Computed values

Q: What does HSE06 ΔSCF on r2SCAN geometries give for an In atom (with a share of the trapped electrons; neighbours O at 2.15, 2.29, 2.29, 2.36 and 2.38 Å; nearest metal Zn at 2.79 Å; 3.97 Å from the defect) at an O vacancy holding one H (charge -1; as H on metal; the missing O was bonded to 1 In and 2 Zn; nearest metals Zn at 1.8 Å, In at 2.4 Å, Zn at 2.4 Å, In at 3.4 Å and Zn at 3.7 Å) in a-In-Zn-O (cation ratio In:Zn = 1:1) (remark: not checked against measurements; a learned potential made the glass; it may ionize in a larger cell; metals trap two of the electrons, and in HSE06 such forms are almost never as stable as charge +1; without the cell's charged background, about 0.2 eV higher per unit of positive charge)?
A: The In 3d binding energy relative to the average for indium in the defect-free film is -0.89 eV.